Computed values

[r2SCAN] cubic Ni5O8 (F-43m) (remark: doubtful): density of states within about 0.4 eV of the Fermi level = 0.406 states/eV per atom, largest spin moment on one atom = 1.636 μB
[r2SCAN] TiPtGe (P4/nmm), +2.25% biaxial strain in the (001) plane: strain normal to the (001) plane = -2.170 %
[MACE-MPA-0 (machine-learned potential)] orthorhombic Cu2TlAlSe4 (Aem2): shear modulus (Hill average) = 16.78 GPa, Young's modulus (Hill average) = 45.07 GPa, highest zone-centre vibration of the computed cell = 335.7 cm⁻¹, energy relative to the I-42m order = 25.09 meV/atom, Poisson's ratio (Hill average) = 0.343, longitudinal speed of sound in a polycrystal = 3.501 km/s
[rev-vdW-DF2] K3AlF6 (I4/m), on the lattice of Rb3AlF6: mean electron mass = 0.56 m_e